Computed values

iridium aluminum sulfide (IrAlS) [Pmn21], on the lattice of IrGaS | DD-PBE0 | theoretical minimum direct energy gap: 1.233 eV
TaPtGa [F-43m], -2% uniaxial strain along [110] | PET-OMAD-S (machine-learned potential) | volume per atom: 18 Å³ per atom
Ti-W compound TiW2 [P-3m1] | HSE12+SOC | theoretical band gap: 0.0 eV
Ni-Cu-Ga compound Ni2CuGa [P4/mmm], +4.5% shear strain between [110] and [001] | WC | electronic density of states near the Fermi level (within about 0.2 eV): 0.318 states/eV per atom
cesium thallium indium iodide (Cs2TlInI4) [P2/m] | r²SCAN | formation enthalpy: -1.3 eV atom⁻¹
Ba-Pt-In-Sn compound BaPtInSn2 [Imm2] | LDA (remark: doubtful: it includes the strain energy of another functional's geometry) | formation enthalpy: -0.7 eV atom⁻¹
silver aluminum tin sulfide (AgAlSnS4) [I-4], +1.6% biaxial strain in the (001) plane | LDA | volume per atom: 23 Å³ per atom
ZnLa3O [Pm-3m], on the lattice of MgLa3O | SG4 (remark: doubtful) | electronic density of states near the Fermi level (within about 0.2 eV): 0.678 states/eV per atom